First-principles data

According to r²SCAN, interstitial Ru (Ru$_\text{i}$) in GaAs (ground-state configuration in each charge state) has a transition level above valence band (+1/0) of 0.38 eV, a pressure coefficient of the transition level's height above the valence band (+1/0) of 12 meV/GPa and a pressure coefficient of the transition level's depth below the conduction band (+1/0) of 99 meV/GPa. According to r²SCAN, a Re-for-Zr substitution (Re$_\text{Zr}$) in baddeleyite (ZrO$_{2}$) (overall spin moment 1 μB when the defect charge is -4, 0 μB when it is -5) (remark: one charge is never the lowest (negative U); this method missed its lab check) has a transition level above valence band (-4/-5) of 4.05 eV and a transition level below conduction band (-4/-5) of 0.10 eV. According to HSE06 + a hydrogenic model with r2SCAN's band mass, a Sc-for-Mo substitution (Sc$_\text{Mo}$) in 2H-MoS$_{2}$ (remark: less sure for a partly filled d or f shell; not checked against measurements) has a transition level above valence band (0/-1) of 0.09 eV and a transition level below conduction band (0/-1) of 1.36 eV. According to DD-RSH-CAM, an As-for-Cd substitution (As$_\text{Cd}$) in cadmoselite (CdSe) (remark: spin-orbit coupling matters here, and is left out; a charge may not be stable) has a transition level above valence band (+3/+2) of 0.18 eV, a transition level below conduction band (+3/+2) of 1.92 eV, a transition level above valence band (+2/+1) of 0.41 eV and a transition level below conduction band (+2/+1) of 1.70 eV. According to DD-RSH-CAM, interstitial Fe in B4C (space group Cm) (remark: a lower state may be missing; less sure for a partly filled d or f shell; this method missed its lab check) has a transition level above valence band (+2/+1) of 1.17 eV, a transition level below conduction band (+2/+1) of 2.85 eV, a transition level above valence band (+1/0) of 2.64 eV, a transition level below conduction band (+1/0) of 1.38 eV, a transition level above valence band (0/-1) of 3.53 eV and a transition level below conduction band (0/-1) of 0.49 eV. At the r2SCAN+rVV10 with HSE06 band edges level, interstitial Ta (Ta$_\text{i}$) in 2H-MoSe$_{2}$ (space group #194) (remark: a lower state may be missing; spin-orbit coupling matters here, and is left out; less sure for a partly filled d or f shell; a charge may not be stable) shows a transition level above valence band (+3/+2) of 0.28 eV and a transition level below conduction band (+3/+2) of 1.11 eV. According to DD-RSH-CAM + a hydrogenic model with r2SCAN's band mass, a Co-for-C substitution (Co$_\text{C}$) in 3C-SiC (space group #216) (remark: less sure for a partly filled d or f shell; a lower state may be missing; this method missed its lab check) has a transition level above valence band (+1/0) of 2.40 eV and a transition level below conduction band (+1/0) of 0.04 eV. According to r²SCAN, N on O's site in amorphous InGaZnO4 (at an O site originally bonded to Zn at 1.96 Å, In at 2.03 Å, In at 2.08 Å) (remark: a learned potential made the glass; not checked against measurements, and a related check on crystals missed; one site in one model; in a larger cell the conduction band may take its electrons) has a transition level above valence band (+1/-1) of 0.66 eV.